[r²SCAN with HSE06's shift] amorphous Se37As31Ge24Te8 (remark: a learned potential made the glass; this method failed a lab check: Tauc gap, between like materials): computed Tauc gap = 0.985 eV
[HSE06 hybrid DFT] amorphous La40O60, interstitial H, mean over sites (remark: this method failed its lab check; a learned potential made the glass): transition level ε(+/0) measured from the VBM = 4.20 eV, transition level ε(+/0) measured down from the CBM = 0.56 eV, transition level ε(0/-) measured from the VBM = 2.32 eV, transition level ε(0/-) measured down from the CBM = 2.44 eV, transition level ε(+/-) measured from the VBM = 3.26 eV, transition level ε(+/-) measured down from the CBM = 1.50 eV
[r²SCAN with HSE06's shift] amorphous Te36Sb34S30 (remark: a learned potential made the glass; this method failed a lab check: Tauc gap, between like materials): computed Tauc gap = 0.927 eV
[r²SCAN+rVV10] amorphous Al61Mg23Ca16 oxynitride with 47% N (remark: a learned potential made the glass): harmonic specific heat at 100 K = 0.241 J g⁻¹ K⁻¹, harmonic specific heat at 150 K = 0.419 J g⁻¹ K⁻¹, harmonic specific heat at 200 K = 0.572 J g⁻¹ K⁻¹, harmonic specific heat at 250 K = 0.694 J g⁻¹ K⁻¹, harmonic specific heat at room temperature = 0.787 J g⁻¹ K⁻¹, harmonic specific heat at 400 K = 0.912 J g⁻¹ K⁻¹
[r²SCAN+rVV10] amorphous ZnO-WO3-In2O3 (molar ratio 72.3:21.3:6.4) (remark: a learned potential made the glass): harmonic specific heat at 500 K = 0.467 J g⁻¹ K⁻¹, harmonic specific heat at 600 K = 0.481 J g⁻¹ K⁻¹
[r²SCAN+rVV10] amorphous Te76As16In8 (remark: a learned potential made the glass): density = 5.57 g/cc
[r²SCAN+rVV10] amorphous Si0.4N0.35H0.25 (2.355 g/cm3) (remark: a learned potential made the glass): optical dielectric constant = 4.73, static relative permittivity = 8.03
[r²SCAN+rVV10] amorphous SnO2-ZnO (49 mol% ZnO, balance SnO2) (remark: a learned potential made the glass): density = 6.229 g/cc, modulus of elasticity in tension = 118.491 GPa, average coordination number of the cations = 5.149, average bond distance = 2.038 Å, energy of formation ΔE_f = -1.693 eV atom⁻¹
[r²SCAN+rVV10] amorphous Al2O3-SiO2-Y2O3 (molar ratio 49.6:37.4:13) (remark: a learned potential made the glass; this method failed its lab check; its conductivities tend to be low): Allen-Feldman thermal conductivity at 600 K = 1.25 W m⁻¹ K⁻¹
[r²SCAN+rVV10] amorphous In57Zn22Sn13Ga8 oxide (remark: a learned potential made the glass): Cahill-Pohl minimum thermal conductivity at room temperature = 0.89 W m⁻¹ K⁻¹, Cahill minimum lattice thermal conductivity κ_min at high temperature = 0.99 W m⁻¹ K⁻¹, P-wave velocity V_P = 4.88 km/s, shear sound velocity = 2.48 km/s
[r²SCAN+rVV10] Si29.1Ca9.2O50.6N11.1 glass (remark: a learned potential made the glass): harmonic specific heat at 100 K = 0.260 J g⁻¹ K⁻¹, harmonic specific heat at 150 K = 0.411 J g⁻¹ K⁻¹, harmonic specific heat at 200 K = 0.535 J g⁻¹ K⁻¹, harmonic specific heat at 250 K = 0.638 J g⁻¹ K⁻¹, harmonic specific heat at room temperature = 0.722 J g⁻¹ K⁻¹, harmonic specific heat at 400 K = 0.848 J g⁻¹ K⁻¹
[r²SCAN+rVV10] amorphous Ga2O3-In2O3-SnO2-ZnO (molar ratio 22.1:20.7:30:27.1) (remark: a learned potential made the glass): density = 6.165 g/cc, modulus of elasticity in tension = 108.478 GPa, average coordination number of the cations = 5.150, average bond distance = 2.039 Å, energy of formation ΔE_f = -1.815 eV atom⁻¹
[HSE06 hybrid DFT] amorphous Si0.95Ti0.05O1.56N0.3 (remark: a learned potential made the glass): computed band gap including tail states = 3.955 eV
[r²SCAN+rVV10] amorphous Se43As40Te17 (remark: a learned potential made the glass): optical dielectric constant = 10.2, static relative permittivity = 15.2
[r²SCAN+rVV10] amorphous S49Sb37Ge14 (remark: a learned potential made the glass; its conductivities tend to be high): Cahill-Pohl minimum thermal conductivity at room temperature = 0.34 W m⁻¹ K⁻¹, Cahill minimum lattice thermal conductivity κ_min at high temperature = 0.34 W m⁻¹ K⁻¹, P-wave velocity V_P = 2.67 km/s, shear sound velocity = 1.49 km/s
[r²SCAN+rVV10] amorphous Hf0.54Zr0.46O0.8N0.8 (remark: a learned potential made the glass; this method failed its lab check; its conductivities tend to be low): Allen-Feldman thermal conductivity at 100 K = 0.427 W m⁻¹ K⁻¹, Allen-Feldman thermal conductivity at 150 K = 0.592 W m⁻¹ K⁻¹, Allen-Feldman thermal conductivity at 200 K = 0.717 W m⁻¹ K⁻¹, Allen-Feldman thermal conductivity at 250 K = 0.808 W m⁻¹ K⁻¹, Allen-Feldman thermal conductivity at 400 K = 0.955 W m⁻¹ K⁻¹, Allen-Feldman thermal conductivity at 500 K = 1.00 W m⁻¹ K⁻¹
[r²SCAN+rVV10] amorphous Ta2O5-Al2O3-ZrO2 (molar ratio 67.3:14.5:18.2) (remark: a learned potential made the glass): harmonic specific heat at 100 K = 0.136 J g⁻¹ K⁻¹, harmonic specific heat at 150 K = 0.202 J g⁻¹ K⁻¹, harmonic specific heat at 200 K = 0.254 J g⁻¹ K⁻¹, harmonic specific heat at 250 K = 0.294 J g⁻¹ K⁻¹, harmonic specific heat at room temperature = 0.324 J g⁻¹ K⁻¹, harmonic specific heat at 400 K = 0.364 J g⁻¹ K⁻¹
[r²SCAN with HSE06's shift] amorphous Se47As23Ag21Ge9 (remark: a learned potential made the glass; this method failed a lab check: Tauc gap, between like materials): computed Tauc gap = 0.949 eV
[r²SCAN+rVV10] amorphous Se36Sb33Ge31 (remark: a learned potential made the glass): density = 5.31 g/cc
[r²SCAN+rVV10] amorphous Se35As33Ge32 (remark: a learned potential made the glass): harmonic specific heat at 500 K = 0.323 J g⁻¹ K⁻¹, harmonic specific heat at 600 K = 0.325 J g⁻¹ K⁻¹
[r2SCAN meta-GGA] amorphous Ge21Sn9Se65Te5 (remark: a learned potential made the glass): static relative permittivity = 11.379
[r²SCAN+rVV10] amorphous Se54Sb46 (remark: a learned potential made the glass; its conductivities tend to be high): Cahill-Pohl minimum thermal conductivity at room temperature = 0.26 W m⁻¹ K⁻¹, Cahill minimum lattice thermal conductivity κ_min at high temperature = 0.26 W m⁻¹ K⁻¹, P-wave velocity V_P = 2.23 km/s, shear sound velocity = 1.17 km/s
[r²SCAN+rVV10] amorphous In2O3-SnO2-Ga2O3-ZnO (molar ratio 21.2:37:15.8:26) (remark: a learned potential made the glass): harmonic specific heat at 500 K = 0.472 J g⁻¹ K⁻¹, harmonic specific heat at 600 K = 0.487 J g⁻¹ K⁻¹
[r²SCAN+rVV10] amorphous SnO2-HfO2-In2O3 (molar ratio 71.7:19.6:8.7) (remark: a learned potential made the glass; this method failed its lab check; its conductivities tend to be low): Allen-Feldman thermal conductivity at 600 K = 0.947 W m⁻¹ K⁻¹